Calculated properties

- antipolar orthorhombic HfO2 (space group Pbca) with an anion-site N fraction of 3.12% and a compensating O-site vacancy fraction of 1.56%, constrained to polar-phase (111) (ε_biaxial = +2%), own most stable orientation, Hf32O61N2 per cell: HSE06 on r2SCAN+rVV10 geometries (remark: not checked against measurements) energy relative to the polar o-phase (Pca2_1) film -6.4 meV per formula unit
- monoclinic (P21/c) HfO2 with La on 6.25% of the cation sites and compensating vacancies on 1.56% of the O sites, clamped to the polar phase's (111) plane at +2% biaxial strain, in its own lowest orientation, one quasi-random Hf30La2O63 cell: DFT-LDA (remark: not checked against measurements) energy relative to the polar o-phase (Pca2_1) film -5.7 meV per formula unit